Compound & Case & Theory & Remark & H–O separation at the saddle point for the bond that forms [Å] & H–Al separation at the saddle point for the bond that forms [Å] & Transition-state distance of the cleaved H-H bond [Å] & Shorter of the two scissile oxygen–aluminum bond distances at the transition state [Å] & Oxygen–aluminum distance in the transition state for the longer of the two such bonds broken in the reaction [Å] & Lower bound on ν$_{imag}$ of the transition state [cm⁻¹] \\
\hline
amorphous Al2O3 with 7.2 OH per nm² & reaction C3H7O* + H2 → iPrOH + H* at a full inhibitor layer of isopropanol (bound by iPrOH + OH* → C3H7O* + H2O; 3.6 per nm²), 1.11 nm² cell & r2SCAN+rVV10 & one patch of a glass that a learned potential made; the slab has a lower form & 1.30 & 1.76 & 0.91 & 1.81 & 3.17 & 321 \\